Calculated properties

At the DFT-PBEsol level, InZrHfMg [Pmmm, orthorhombic] (2/2 superlattice) shows a density of states within about 0.4 eV of the Fermi level of 0.813 states/eV per atom.